Calculated properties

theta-Al₂O₃, N incorporated on the O sublattice neighboring an Al monovacancy (NO–VAl), charge +1, spin 1/2, on the Al site with 4 O at a mean 1.77 Å and the O site with 3 Al at a mean 1.83 Å, about C1 symmetry, nucleus: O with 4 Al at 1.87 to 2.00 Å, 2.34 Å from the atom with the most spin by HSE → isotropic ¹⁷O hyperfine coupling a -11.3 MHz, axial ¹⁷O hyperfine coupling b (A∥ = a + 2b) -4.38 MHz, quadrupole coupling eQVzz/h of ¹⁷O 2.42 MHz, field-gradient asymmetry η 0.76, net spin on the atom (in its Voronoi cell) 0.022 electrons, net s spin on the atom (in its PAW sphere) 0.002 electrons
ordered Hf₀.₅Zr₀.₅O₂ [Pc, No. 7], N incorporated on the O sublattice neighboring W incorporated on the Hf sublattice (NO–WHf), polar orthorhombic phase, Hf and Zr in alternate (001) planes, charge 0, spin 1/2, on the O site with 2 Hf and 1 Zr at a mean 2.11 Å, about C1 symmetry, nucleus: O with 1 W at 2.01 Å, 1 Hf at 2.05 Å and 1 Zr at 2.19 Å, 2.01 Å from the atom with the most spin by HSE → isotropic ¹⁷O hyperfine coupling a 2.11 MHz, axial ¹⁷O hyperfine coupling b (A∥ = a + 2b) -4.84 MHz, net spin on the atom (in its Voronoi cell) 0.043 electrons, net p spin on the atom (in its PAW sphere) 0.011 electrons
monoclinic HfO2 [P21/c], La on Hf's site next to Nb on Hf's site, charge -1, spin 1/2, about C1 symmetry, nucleus: O with 3 Hf at 2.07 to 2.32 Å, 1 Nb at 2.27 Å and 1 O at 2.37 Å, 2.27 Å from the atom with the most spin by r2SCAN on HSE06 geometries (remark: in a test radical the isotropic part was over 25% off the all-electron value) → isotropic ¹⁷O hyperfine coupling a -2.83 MHz, axial ¹⁷O hyperfine coupling b (A∥ = a + 2b) -2.99 MHz
beta-Ga₂O₃, Hf incorporated on the Ga sublattice neighboring the O self-interstitial (Hf(Ga)–Oᵢ), charge 0, spin 1/2, on the Ga site with 6 O at a mean 2.00 Å, about C1 symmetry, nucleus: O with 3 Ga at 1.81 to 1.96 Å, 4.41 Å from the atom with the most spin by DD-PBE0 on HSE06 geometries (remark: this charge is never the stable one) → isotropic ¹⁷O hyperfine coupling a -13.5 MHz, axial ¹⁷O hyperfine coupling b (A∥ = a + 2b) -4.16 MHz, quadrupole coupling eQVzz/h of ¹⁷O 6.50 MHz, net spin on the atom (in its Voronoi cell) 0.022 electrons